When La₂Ni₃IrSi₄ (P4mm) is calculated with r2SCAN, the optical absorption per unit volume of a small spherical particle in water between 400 and 700 nm is 21 μm²/μm³ and the optical absorption per unit volume of a small spherical particle in water between 700 and 1350 nm is 6.9 μm²/μm³.
We ran r2SCAN on La4ScAg (P4/mmm) and found that its La–Ag nearest-neighbor distance is 3.29 Å and its La–Sc nearest-neighbor distance is 3.55 Å.
When C₈H₂₂I₄N₂Pb (P2₁/c) is calculated with r2SCAN+rVV10, the K/μ is 2.34, the longitudinal elastic wave velocity (vl) is 2.57 km s⁻¹, the transverse acoustic velocity is 1.34 km s⁻¹, the mean sound velocity vm is 1.50 km s⁻¹, the Debye temperature (ΘD) is 190 K and the theoretical minimum κL is 0.53 W m⁻¹ K⁻¹.
When K₃Li₂TlF₉ (P3̄m1) is calculated with r2SCAN, the magnetisation μ0M is 0.056 T and the P(EF) is -74 %.
When K₂SBr₂Cl₄ (I4/m) is calculated with r2SCAN+rVV10 shifted to the HSE06 gap, the refractive index n (λ → ∞) is 2.28, the high-frequency relative permittivity is 5.20, the 589 nm refractive index is 2.57, the static electronic birefringence is 0.248, the double refraction for 589 nm light is 0.464 and the direct absorption edge (α = 1 μm⁻¹) is 2.73 eV.
We ran r2SCAN+U on Cu₆AmO₈Cl (Fm3̄m) and found that its Am local moment is 4.58 μB.
We ran r2SCAN on La₃Pd₂Pt₇ (R3̄m) and found that its principal component of the electric field gradient at the palladium site is -7.95 ×10²¹ V/m², its asymmetry parameter η of the Pd EFG tensor is 0.00, its magnitude of e²qQ/h at the Pd site is 127 MHz and its highest-frequency Pd NQR line is 38.1 MHz.
When PmY2In3Te6 (C2/m) is calculated with r2SCAN+rVV10, the density of states at the Fermi level with spin-orbit coupling is 0.017 per eV per atom.
When C₃H₅CdCl₃N₂ (C2/c) is calculated with HSE06, the theoretical band-gap energy is 5.27 eV.
We ran r2SCAN on VMo₁₁ (Immm) and found that its formation energy from the elements is -0.04 eV/atom.
We ran HSE06 on K₂TaSbO₆ (Fm3̄m) and found that its theoretical band-gap energy is 4.44 eV.
When Pm₆IrO₁₂ (R3̄) is calculated with r2SCAN, the largest local spin moment inside an atomic sphere, neglecting 4f moments is 1.23 μB.
We ran r2SCAN on HfTi2Ge (Cmcm) and found that its B0 is 130 GPa.
We ran r2SCAN on Ba2Pd5Sn4 (Fmmm) and found that its spectral extent of optical hyperbolicity is 0.00 eV and its mean imaginary part of the interband dielectric function from 800 to 2500 nm is 29.
We ran r2SCAN on Ca₂Fe₁₂As₇ (Pm) and found that its Fe–As nearest-neighbor distance is 2.35 Å and its Ca–As nearest-neighbor distance is 2.86 Å.
When La6C2O3N (C2/m) is calculated with r2SCAN, the ρλ along the worst axis is 35.7 ×10⁻¹⁶ Ω m².